Calculations on an isolated sheet of vanadium oxydibromide (VOBr<sub>2</sub>) (Immm) (3 layers) with r²SCAN+rVV10 yield an energy of cleavage of 0.28 J m-2.